Computed values

Calculations on a Nb substitutional on Ti in O5 S2 Sm2 Ti2 (I4/mmm) (in the growth that favours it most) with r2SCAN with HSE06 band edges (remark: further charges may be stable) yield a defect formation energy at mid-gap of -0.40 eV. Calculations on Ir1 K2 O4 Ra1 (I-4m2) with r²SCAN yield a main component Vzz of the EFG tensor at Ir of 55.8 ×10²¹ V/m², a (Vxx − Vyy)/Vzz at the Ir site of 0.00, a size of the Ir NMR quadrupolar coupling CQ of 1101 MHz and a max. NQR freq. (Ir) of 550 MHz. Experimentally, Co2 Ge1 O4 (Fd-3m) has a Curie-Weiss temperature of 81 K (spinel). Calculations on Co2 Ge1 O4 (Fd-3m) with r2SCAN+U yield a Weiss constant θ of 48 K. With r2SCAN with spin–orbit coupling, we obtain for Lu1 Ru2 (P63/mmc) an anisotropy constant K of 0.49 MJ/m³ and a magnetic anisotropy energy (MAE) of 0.079 meV per magnetic atom. With r²SCAN, we obtain for Co1 Ir1 Y4 (C2/c) a size of the Ir NMR quadrupolar coupling CQ of 282 MHz and a max. NQR freq. (Ir) of 144 MHz. With r²SCAN, we obtain for KCoIrSe3 (P21/m) (remark: With all its spins parallel, the crystal lies 66 meV per spin above this order in r2SCAN, which is far more than in the model. So its spins don't follow the model, and none of these values can be relied on) a Weiss constant θ of -97 K. With r2SCAN with spin–orbit coupling, we obtain for V12CrAl3 (Pmmm) an anisotropy constant K of 0.011 MJ/m³, a magnetic anisotropy energy (MAE) of 0.0050 meV per magnetic atom, a μ₀H_K of 0.13 T, a magnetic hardness parameter of 0.53 and an upper bound on (BH)_max of 10 kJ/m³. Calculations on electrons in the conduction band of C16H20FeN14S2 (P-1) with r2SCAN with spin–orbit coupling (remark: The electrons are so heavy that they may hop rather than move in bands, which the calculation assumes) yield a peak thermoelectric power factor per relaxation time at 900 K of 1.9 ×10¹⁰ W/(m K² s). With GW (G0W0@r2SCAN), we obtain for Ag1 Bi1 S1 Se1 (P63mc) a calculated minimum direct band gap of 1.65 eV, a calculated band gap with SOC of 1.01 eV and a calculated smallest direct gap including spin–orbit coupling (SOC) of 1.15 eV. Calculations on Ag3PtF8 (C222) with r²SCAN yield a Curie point of 22 K. With r2SCAN with spin–orbit coupling, we obtain for C16H28Cl6MnN4 (P-1) a μ_orb of Mn (spins ∥ [1 0.73 0.25]) of 0.005 μ_B and a μ_orb of Mn (spins ∥ [−0.62 1 0.08]) of 0.004 μ_B. Calculations on Cs1 Mg1 Np1 Te3 (Cmcm) with r2SCAN+rVV10 shifted to the HSE06 gap yield a coefficient of direct absorption for 589 nm light of 7.1 per μm. Calculations on Cu1 O6 P2 (C2/c) (at 300 K) with r²SCAN yield a κL of 1.7 W m⁻¹ K⁻¹, a monoisotopic lattice thermal conductivity of 1.7 W m⁻¹ K⁻¹, a lattice thermal diffusivity of 0.76 mm²/s and a specific-heat-weighted anharmonic phonon linewidth in percent of frequency of 2.6. Calculations on Mn (Im-3m) with r²SCAN yield a Weiss constant θ of -1450 K. Calculations on Na2MgPaTe4 (P2/m) with r2SCAN+rVV10 yield a cohesive energy of 3.73 eV atom⁻¹ and a D_calc of 5.49 g cm⁻³. Calculations on iridium-193 Mössbauer spectra of Ca2 Ir1 Zn6 (P-3m1) with r²SCAN yield a quadrupolar splitting for Ir of -0.12 mm/s, a main component Vzz of the EFG tensor at Ir of -0.80 ×10²¹ V/m² and a (Vxx − Vyy)/Vzz at the Ir site of 0.00. Calculations on Br on S's site in TlGeS2 (Pnma) (site 4c at 0.01 0.25 0.92) with HSE06 yield a (1+/1-) transition level above the valence band of 1.35 eV and a (1+/1-) transition level below the conduction band of 0.76 eV. With r²SCAN, we obtain for Ca1 O1 S2 V1 (C2/m) a DOS at the Fermi level of 0.13 per eV per atom and a band value of the electronic specific heat coefficient of 1.55 mJ/(mol K²). With r2SCAN+rVV10, we obtain for Fm-3m MgO(100) on F-43m BP(100) a shortest interatomic distance across the interface of 1.56 Å and an interface dipole of -2.67 eV. With r²SCAN, we obtain for Ge1 O2 (Ama2) a 1D u_rms(Ge) at 298 K of 0.096 Å and a 1D u_rms(O) at 298 K of 0.127 Å. With r2SCAN with spin–orbit coupling, we obtain for Mn4InGeC2 (P-6m2) an anisotropy constant K of -0.11 MJ/m³ and a magnetic anisotropy energy (MAE) of -0.017 meV per magnetic atom. Calculations on ZrSi2(010) on a MgSiN2(010) substrate with r2SCAN+rVV10 yield an interface dipole of 1.18 eV. Calculations on the 197Au Mössbauer spectrum of MgPtAuZn (I-4m2) with r²SCAN yield a quadrupolar splitting for Au of 1.85 mm/s, a main component Vzz of the EFG tensor at Au of 17.5 ×10²¹ V/m² and a (Vxx − Vyy)/Vzz at the Au site of 0.00. Calculations on SrGdAuSe3 (Cmcm) with r2SCAN+rVV10 yield a main component Vzz of the EFG tensor at Au of 9.81 ×10²¹ V/m², a (Vxx − Vyy)/Vzz at the Au site of 0.85, a size of the Au NMR quadrupolar coupling CQ of 130 MHz and a max. NQR freq. (Au) of 72.3 MHz. Calculations on IrPSe (Pca21) with r²SCAN yield a main component Vzz of the EFG tensor at Ir of -4.91 ×10²¹ V/m², a (Vxx − Vyy)/Vzz at the Ir site of 0.62, a size of the Ir NMR quadrupolar coupling CQ of 96.9 MHz and a max. NQR freq. (Ir) of 51.5 MHz. Calculations on Pd6AgAu (C2/m) with r²SCAN yield a main component Vzz of the EFG tensor at Au of 1.70 ×10²¹ V/m², a (Vxx − Vyy)/Vzz at the Au site of 0.48, a size of the Au NMR quadrupolar coupling CQ of 22.5 MHz and a max. NQR freq. (Au) of 11.7 MHz. Calculations on Al1 Fe2 Pd8 (C2/m) with r2SCAN with spin–orbit coupling yield a μ_orb of Fe (spins ∥ b) of 0.055 μ_B and a μ_orb of Fe (spins ∥ [0.20 0 1]) of 0.062 μ_B. With HSE06 with spin–orbit coupling, we obtain for the interface of Ga0.6875Al0.3125Sb with InSb0.3125As0.6875, coherently strained to (001)-oriented InAs a barrier height for holes going from Ga0.6875Al0.3125Sb to InSb0.3125As0.6875 of 0.155 eV and a calculated band gap of InSb0.3125As0.6875 of 0.099 eV. With r²SCAN, we obtain for Co2 O4 Rb5 (P-1) a ⟨V_Bader⟩(Rb) of 27.2 Å3, a ⟨V_Bader⟩(Co) of 21.2 Å3 and a ⟨V_Bader⟩(O) of 18.3 Å3. With r²SCAN, we obtain for SnIrO4 (Cmmm) a main component Vzz of the EFG tensor at Ir of -15.1 ×10²¹ V/m², a (Vxx − Vyy)/Vzz at the Ir site of 0.14, a size of the Ir NMR quadrupolar coupling CQ of 298 MHz and a max. NQR freq. (Ir) of 150 MHz. Calculations on Al4 Ir1 Pt3 Y2 (P-4m2) with r²SCAN yield a main component Vzz of the EFG tensor at Ir of 7.91 ×10²¹ V/m², a (Vxx − Vyy)/Vzz at the Ir site of 0.00, a size of the Ir NMR quadrupolar coupling CQ of 156 MHz and a max. NQR freq. (Ir) of 78.0 MHz. Calculations on Ba1 Bi2 Ir1 (Cmcm) with r2SCAN+rVV10 yield a main component Vzz of the EFG tensor at Ir of -2.89 ×10²¹ V/m² and a (Vxx − Vyy)/Vzz at the Ir site of 0.83.